tetragonal Zr$_2$CN [P4/mmm] by PW91 -> DOS near E$_F$ (about ±0.2 eV) 0.249 states/eV per atom, ⟨v$_F$⟩ 7.989 10⁵ m/s
hexagonal MoP (11-20) surface [P-6m2], 11.2 Å thick layer by vdW-DF-C09 -> DOS near E$_F$ (about ±0.2 eV) 0.729 states/eV per atom
orthorhombic MoMn [Cmmm] by DFT-PBEsol -> DOS near E$_F$ (about ±0.2 eV) 0.980 states/eV per atom, ⟨v$_F$⟩ 4.217 10⁵ m/s, near-E$_F$ spin polarization 39.47 %, highest spin moment of any atom 1.644 μB
cubic Ni$_2$AuSn (110) surface [Fm-3m], 6.5 Å thick layer by DFT-PBEsol -> DOS near E$_F$ (about ±0.2 eV) 0.622 states/eV per atom
Na2CuO2 [Immm], (010) surface, 6.8 Å film by RPBE -> DOS near E$_F$ (about ±0.2 eV) 0.707 states/eV per atom, highest spin moment of any atom 0.000 μB
monoclinic Ni$_2$GeSi (010) surface [P2$_1$/m], 5.1 Å thick layer by RPBE -> DOS near E$_F$ (about ±0.2 eV) 0.547 states/eV per atom
hexagonal Hf (0001) surface [P6/mmm], 7.1 Å thick layer by DFT (LDA) -> DOS near E$_F$ (about ±0.2 eV) 0.986 states/eV per atom
tetragonal Mo$_2$Co [I4/mcm] by DFT-PBE -> DOS near E$_F$ (about ±0.2 eV) 1.046 states/eV per atom
rhombohedral FeCl$_2$ [R-3m], two-dimensional structure, 3L by DFT-PBE -> DOS near E$_F$ (about ±0.2 eV) 0.753 states/eV per atom, near-E$_F$ spin polarization -100 %, highest spin moment of any atom 3.534 μB
Ga2SbBi [R3m] by DFT-PBE (remark: doubtful) -> DOS near E$_F$ (about ±0.2 eV) 0.063 states/eV per atom
Sn2SiC [R3m], (11-20) surface, 5.8 Å film by DFT (LDA) -> DOS near E$_F$ (about ±0.2 eV) 0.507 states/eV per atom
α-Ta (110) surface, 18.5 Å thick layer by DFT-PBEsol -> DOS near E$_F$ (about ±0.2 eV) 1.277 states/eV per atom